DFT results

| Crystal | Method | Remark | ΔE_diss(0 K) [eV] |
|---|---|---|---|
| reaction RuI2⁺(g) → RuI⁺(g) + I(g) | ωB97M-V//ωB97X-D3(BJ) | not checked against measurements; includes a large, rough spin-orbit shift; a ground state's spin is unsure | 1.38 |